{"compound": "near-interface O vacancy with incorporated H in the Si₄O₅N₂/Si(001) stack", "system": "0.6 Å into the Si from interface 2", "method": "HSE06", "remark": "one site in one model; this method missed its lab check", "isotropic 29Si hyperfine splitting constant of the atom bearing the most spin density, in the 0 charge state [MHz]": -229.0}